Computed values

## α-cristobalite SiO$_{2}$(101) with single silanols (one OH per surface Si) at 4.9 per nm², reaction O-Ru(EtCp)* + H2O → O-Ru(OH)* + EtCpH (co-reactant's ligand exchange; following O-H* + Ru(EtCp)(dmpd) → O-Ru(EtCp)* + Hdmpd; the grafted Ru is bonded to one O and one OH of the surface; dmpd = 2,4-dimethylpentadienyl), 1.63 nm² slab cell
ωB97M-V//r²SCAN+rVV10 results
remark: not checked against measurements
adsorption energy before reaction (negative if bound): -0.87 eV
reaction energy ΔE, separated reactants → separated products: 3.02 eV
reaction energy ΔE, separated reactants → separated products, at the most favorable site found: 2.62 eV
energy of reaction from isolated reactants to adsorbed products, before any product desorbs: 0.31 eV
energy required to desorb the gaseous product: 2.71 eV

## amorphous In-Ga oxide (In:Ga = 1:1), random atom, defect-free
r²SCAN ΔSCF results
remark: not checked against measurements; a learned potential made the glass
mean O 1s binding energy of 32 sites minus that of all O atoms in the defect-free film: 0.05 eV
XPS binding-energy shift of O 1s from the oxygen average in the defect-free film (lowest value among 32 sites): -0.88 eV
XPS binding-energy shift of O 1s from the oxygen average in the defect-free film (highest value among 32 sites): 1.05 eV
site-to-site variation (1σ) in the O 1s core-level shift across 32 sites: 0.47 eV
average O 1s binding energy of the 7 sites bonded to 2 In and 1 Ga minus the average for O in the defect-free film: -0.37 eV
average O 1s binding energy of the 6 sites bonded to 2 In and 2 Ga minus the average for O in the defect-free film: 0.43 eV

## first transition state for Ge–O bond cleavage in Ge(OH)$_{3}$-OGe(OH)$_{3}$ (GeO$_{2}$ cluster model) by HCl in water, 3 further explicit waters, etchant at 1 mol/L, its parts already together, associative path; at this point: Ge-Cl forms
B3LYP-D4/C-PCM results
Ge-O bond distance (bond to the leaving group): 1.783 angstrom
absolute value of the imaginary frequency: 65 cm^-1
interatomic distance r(Ge-Cl) for the developing bond: 2.848 angstrom
entering group–reaction centre–leaving group angle: 176 degrees

## H atom transfer from adsorbed CH$_{3}$CHCH$_{3}$ to the Si-terminated C54-TiSi$_{2}$(111) surface, leaving CH$_{3}$CCH$_{3}$*
RPBE//rev-vdW-DF2 results
forward activation barrier from the adsorbed reactant: 1.04 eV

## gaseous OsOF⁺, singlet, cation of: fluorooxoosmium
PBE0-D3(BJ)//ωB97X-D3(BJ) results
remark: a ground state's spin is unsure
electronic energy of the triplet state with respect to the singlet state: -0.02 eV

## gas-phase reaction Mg(dmp)2 → Mg(dmp) + dmp, dmp: 3-dimethylaminopropyl
a collision-limit estimate on PBE0-D3(BJ) results
remark: not checked against measurements
common logarithm of an upper bound on the high-pressure-limit rate constant in s⁻¹ at 200 °C: -12.0
common logarithm of an upper bound on the high-pressure-limit rate constant in s⁻¹ at 300 °C: -6.1
common logarithm of an upper bound on the high-pressure-limit rate constant in s⁻¹ at 400 °C: -2.0

## polar orthorhombic (Pca21) Hf0.5Zr0.5O2 with Y on 6.25% of the cation sites and compensating vacancies on 1.56% of the O sites, (111) film at -2% biaxial strain, one quasi-random Hf15Zr15Y2O63 cell, single domain, axis 1 the long one and 3 along the polarization as counted from fluorite
r2SCAN results
remark: not checked against measurements
elastic tensor component C$_{44}$: 86 GPa
elastic tensor component C$_{55}$: 83 GPa
elastic tensor component C$_{66}$: 121 GPa

## amorphous mixed oxide of indium, gallium and zinc in the atomic proportions 1:3:6, O atom (bonded to 4 Zn; 3.02 Å from the defect) at an O vacancy holding one H (charge -1; as H on metal; the missing O was bonded to 1 In, 1 Ga and 2 Zn; nearest metals Ga at 1.9 Å, Zn at 2.0 Å, Zn at 2.3 Å, In at 2.9 Å and Zn at 3.5 Å)
r2SCAN results
remark: such values missed their lab check; a learned potential made the glass; it may ionize in a larger cell; metals trap two of the electrons, and in HSE06 such forms are almost never as stable as charge +1
¹⁷O C_Q: 1.51 MHz
EFG tensor asymmetry: 0.65

## initially bare monoclinic ZrO2(-111), after replacing 3.0 O per nm² by 2 F each, 1.33 nm² cell
r²SCAN+rVV10 results
mean Bader charge of added F bonded to 2 Zr: -0.77 e
mean bonded F-Zr interatomic distance, added F attached to 2 Zr: 2.194 angstrom

## amorphous mixed oxide of indium, gallium and zinc in the atomic proportions 1:1:2, In atom (bonded to 5 O at 2.08 to 2.35 Å), melt-quench model no. 4, without defects
r²SCAN with semicore states results
remark: such values missed their lab check, which had only other elements; a learned potential made the glass
QCC C_Q for In-115: -274 MHz

## pre-reactive complex in the gas-phase reaction of MoCl$_{5}$ with Si(NH$_{2}$)$_{4}$ to give Mo(NH$_{2}$)Cl$_{4}$ and SiCl(NH$_{2}$)$_{3}$, doublet; second reactant: a molecular model of an amino group; surface modeled: silicon nitride
ωB97M-V//ωB97X-D3(BJ) results
remark: not checked against measurements
ΔH_298 with respect to the isolated reactants: -112.7 kJ mol⁻¹

## the reaction COOH* → CO2* + H* on Si-terminated hexagonal MoSi2(10-11)
optB88-vdW//rev-vdW-DF2 results
remark: the same calculation in rev-vdW-DF2 missed its lab check; the surface itself rearranges
forward activation barrier from the adsorbed reactant: 0.96 eV

## amorphous InGaZnO$_{4}$ generated with a cooling rate of 3 K/ps, O atom (bonded to 1 In and 2 Ga; 3.20 Å from the defect) at an O vacancy (charge 0; the missing O was bonded to 2 Ga and 2 Zn; nearest metals Ga at 1.5 Å, Zn at 1.8 Å, Zn at 1.9 Å, Ga at 2.4 Å and Zn at 3.5 Å)
r2SCAN results
remark: such values missed their lab check; a learned potential made the glass
¹⁷O C_Q: 4.88 MHz
EFG tensor asymmetry: 0.76

## gaseous methylgallium (GaMe), C atom (bonded to 3 H and Ga), molecule in isolation
r²SCAN+rVV10 results
r(C-H): 1.10 angstrom
r(C-Ga): 2.02 angstrom

## the gas-phase reaction WCl(OH)5 → W(OH)5 + Cl
CCSD(T)//PBE0-D3(BJ) results
bond dissociation enthalpy, ΔH_298: 270.3 kJ mol⁻¹

## alpha-Al2O3 [R-3c], Mo on Al's site
DD-RSH-CAM results
remark: a further charge may be stable
most positive stable charge: 3 e